Computed values

* fcc Ir symmetric tilt Σ5 (210)/[001] GB with Al solute, most open Ir substitutional site, solute coverage 1/0.83 nm⁻²: r²SCAN (remark: this method missed its lab check) ΔE_seg (bulk Ir substitutional reference, negative = exothermic segregation) 0.15 eV